| Crystal | Space group | Theory | Shear modulus G [GPa] | Modulus of elasticity [GPa] |
|---|---|---|---|---|
| Sc₂TiB₄N | R3̄m | DFT-r2SCAN | 215 | 487 |
| NbMoO₅ | Cm | r2SCAN+U | 50 | 134 |